Computed values

Compound  Space group  Method  Result
As1 I6 Li2 Rb1  R3̄  r2SCAN+rVV10  electron effective mass in the ab plane 2.8 m₀; electron effective mass along c 4.0 m₀
Pb5Te4Se  I4/mmm  r2SCAN+rVV10  electron effective mass in the ab plane 0.23 m₀; electron effective mass along c 0.34 m₀
potassium thallium titanium bromide K₂TlTiBr₆  P1̄  r2SCAN+U+rVV10  electron effective mass along a direction 11° from [100] 2.0 m₀; effective mass mn* for electrons 7° away from [11̄1̄] 3.6 m₀; effective mass mn* for electrons 12° away from [011̄] 6.5 m₀
YO(NO3)  Aem2  r2SCAN+rVV10  electron effective mass along [010] 2.7 m₀; electron effective mass along c 4.1 m₀; electron mass parallel to the a-axis 8.1 m₀